| Formula | Space group | Case | Theory | Remark | Isotropic ⁷³Ge hyperfine coupling a [MHz] | Axial ⁷³Ge hyperfine coupling b (A∥ = a + 2b) [MHz] |
|---|---|---|---|---|---|---|
| rutile GeO<sub>2</sub> | P4<sub>2</sub>/mnm | Ge vacancy, charge -2, spin 1, about Ci symmetry, nucleus: Ge with 6 O at 1.85 to 1.90 Å, 1.9 Å from the atom with the most spin, mean of 2 alike | PBEsol on HSE06 geometries | the isotropic part lacks core polarization | 5.60 | -0.08 |
| zinc blende SiGe | - | interstitial Fe, an ordered alloy, charge +1, spin 3/2, about C3v symmetry, nucleus: Ge with 4 Si at 2.40 to 2.44 Å and 1 Fe at 2.84 Å, 2.84 Å from the atom with the most spin, mean of 3 alike | r2SCAN on HSE06 geometries | the isotropic part lacks core polarization | -2.84 | 0.31 |